Calculated properties

According to r²SCAN, monoclinic Au4 Ba2 Ca3 (space group P21/c, no. 14) has a barium electric field gradient (Vzz) of -4.43 ×10²¹ V/m², an asymmetry parameter of the electric field gradient at Ba of 0.55, a Ba NQCC (absolute value) of 25.3 MHz and a maximum barium nuclear quadrupole resonance (NQR) frequency of 13.2 MHz.

According to r²SCAN, tetragonal Ge2 In1 Rh5 Y2 (space group P4/mbm, no. 127) has an yttrium electric field gradient (Vzz) of -4.94 ×10²¹ V/m², an asymmetry parameter of the electric field gradient at Y of 0.54, an indium electric field gradient (Vzz) of 2.21 ×10²¹ V/m², an asymmetry parameter of the electric field gradient at In of 0.00, an In NQCC (absolute value) of 41.3 MHz and a maximum indium nuclear quadrupole resonance (NQR) frequency of 6.89 MHz.

According to r²SCAN, TlBa2YF8 (space group I-4m2) has a thallium electric field gradient (Vzz) of -4.35 ×10²¹ V/m², an asymmetry parameter of the electric field gradient at Tl of 0.00, an yttrium electric field gradient (Vzz) of 0.31 ×10²¹ V/m², an asymmetry parameter of the electric field gradient at Y of 0.00, a fluorine electric field gradient (Vzz) of 2.64 ×10²¹ V/m² and an asymmetry parameter of the electric field gradient at F of 0.28.

According to r2SCAN+U, rhombohedral Fe1 O24 P6 V3 (space group R3, no. 146) has an iron electric field gradient (Vzz) of 0.66 ×10²¹ V/m² and an asymmetry parameter of the electric field gradient at Fe of 0.00.

According to r2SCAN+rVV10, monoclinic C16H14Cr2O4Se (space group C2/c, no. 15) has a chromium electric field gradient (Vzz) of 6.73 ×10²¹ V/m², an asymmetry parameter of the electric field gradient at Cr of 0.29, a Cr NQCC (absolute value) of 24.4 MHz, a maximum chromium nuclear quadrupole resonance (NQR) frequency of 12.4 MHz, a selenium electric field gradient (Vzz) of -25.8 ×10²¹ V/m² and an asymmetry parameter of the electric field gradient at Se of 0.20.

At the r²SCAN level, orthorhombic Ir1 Si1 U1 (space group Pnma, no. 62) shows a silicon electric field gradient (Vzz) of 2.37 ×10²¹ V/m² and an asymmetry parameter of the electric field gradient at Si of 0.09.

According to r2SCAN+rVV10, Rb3Bi2InS6 (space group C2/m) has a bismuth electric field gradient (Vzz) of 1.80 ×10²¹ V/m², an asymmetry parameter of the electric field gradient at Bi of 0.02, a Bi NQCC (absolute value) of 18.4 MHz, a maximum bismuth nuclear quadrupole resonance (NQR) frequency of 3.06 MHz, an indium electric field gradient (Vzz) of 1.70 ×10²¹ V/m² and an asymmetry parameter of the electric field gradient at In of 0.39.

At the r2SCAN+U level, monoclinic Ba1 La3 Mn4 O10 (space group Cc, no. 9) shows a barium electric field gradient (Vzz) of -7.61 ×10²¹ V/m², an asymmetry parameter of the electric field gradient at Ba of 0.97, a Ba NQCC (absolute value) of 43.4 MHz and a maximum barium nuclear quadrupole resonance (NQR) frequency of 24.9 MHz.

According to r2SCAN+rVV10, TlSmS2 (space group R-3m) has a thallium electric field gradient (Vzz) of -6.64 ×10²¹ V/m², an asymmetry parameter of the electric field gradient at Tl of 0.00, a sulfur electric field gradient (Vzz) of 1.05 ×10²¹ V/m², an asymmetry parameter of the electric field gradient at S of 0.00, a S NQCC (absolute value) of 1.76 MHz and a maximum sulfur nuclear quadrupole resonance (NQR) frequency of 0.882 MHz.

According to r²SCAN, orthorhombic Hf1 Ni1 Sc2 (space group Cmcm, no. 63) has a scandium electric field gradient (Vzz) of -2.31 ×10²¹ V/m², an asymmetry parameter of the electric field gradient at Sc of 0.62, a Sc NQCC (absolute value) of 12.3 MHz, a maximum scandium nuclear quadrupole resonance (NQR) frequency of 2.53 MHz, a hafnium electric field gradient (Vzz) of 14.7 ×10²¹ V/m² and an asymmetry parameter of the electric field gradient at Hf of 0.90.

According to r²SCAN, TiFe2Al5 (space group I4/mmm) has a titanium electric field gradient (Vzz) of -0.16 ×10²¹ V/m², an asymmetry parameter of the electric field gradient at Ti of 0.00, a Ti NQCC (absolute value) of 0.955 MHz, a maximum titanium nuclear quadrupole resonance (NQR) frequency of 0.205 MHz, an iron electric field gradient (Vzz) of 0.18 ×10²¹ V/m² and an asymmetry parameter of the electric field gradient at Fe of 0.00.

According to r²SCAN, rhombohedral yttrium indate (YInO3) (space group R-3c, no. 167) has an yttrium electric field gradient (Vzz) of 19.4 ×10²¹ V/m², an asymmetry parameter of the electric field gradient at Y of 0.00, an indium electric field gradient (Vzz) of 3.91 ×10²¹ V/m², an asymmetry parameter of the electric field gradient at In of 0.00, an In NQCC (absolute value) of 72.9 MHz and a maximum indium nuclear quadrupole resonance (NQR) frequency of 12.2 MHz.

According to r²SCAN, hexagonal Au2 In3 Mg3 Rh1 (space group P-62m, no. 189) has an indium electric field gradient (Vzz) of -8.25 ×10²¹ V/m², an asymmetry parameter of the electric field gradient at In of 0.05, an In NQCC (absolute value) of 154 MHz and a maximum indium nuclear quadrupole resonance (NQR) frequency of 25.7 MHz.

At the r²SCAN level, C15 ScNi2 shows a scandium electric field gradient (Vzz) of 0.00 ×10²¹ V/m², a nickel electric field gradient (Vzz) of -4.06 ×10²¹ V/m², an asymmetry parameter of the electric field gradient at Ni of 0.00, a Ni NQCC (absolute value) of 15.9 MHz and a maximum nickel nuclear quadrupole resonance (NQR) frequency of 7.96 MHz.

At the r²SCAN level, orthorhombic Al2 Ce1 Pt1 (space group Cmcm, no. 63) shows an aluminum electric field gradient (Vzz) of 2.49 ×10²¹ V/m², an asymmetry parameter of the electric field gradient at Al of 0.20, an Al NQCC (absolute value) of 8.82 MHz and a maximum aluminum nuclear quadrupole resonance (NQR) frequency of 2.63 MHz.

At the r²SCAN level, cubic Cr4 Sc1 W1 (space group F-43m, no. 216) shows a scandium electric field gradient (Vzz) of 0.00 ×10²¹ V/m², a tungsten electric field gradient (Vzz) of 0.00 ×10²¹ V/m², a chromium electric field gradient (Vzz) of -2.13 ×10²¹ V/m², an asymmetry parameter of the electric field gradient at Cr of 0.00, a Cr NQCC (absolute value) of 7.72 MHz and a maximum chromium nuclear quadrupole resonance (NQR) frequency of 3.86 MHz.